DFT results

Q: What does r2SCAN meta-GGA give for K₂GeTe₃O₁₂ (R3̄m)?
A: The distance to the next valence band is 0.07 eV.

Task: estimate the r2SCAN meta-GGA result for calcium-ferrite-type CaGa₂O₄ (Pnma).
Answer: distance to the next valence band 0.00 eV

Task: estimate the r2SCAN meta-GGA result for KBaScF₆ (P3̄1c).
Answer: distance to the next valence band 0.00 eV

Q: What does r2SCAN+rVV10 give for PbCl2-type BaBrCl (Pnma)?
A: The distance to the next valence band is 0.02 eV.

Q: What does r2SCAN+rVV10 give for RbBe2ScCl8 (R-3)?
A: The distance to the next valence band is 0.11 eV.

Q: What does r2SCAN meta-GGA give for RbGe (I4₁/acd)?
A: The distance to the next valence band is 0.12 eV.

Q: What does r2SCAN meta-GGA give for Tl3PbCd2F9 (P-3m1)?
A: The distance to the next valence band is 1.09 eV.

Q: What does r2SCAN+rVV10 give for SrPa₂S₆ (P3̄1m)?
A: The distance to the next valence band is 0.00 eV.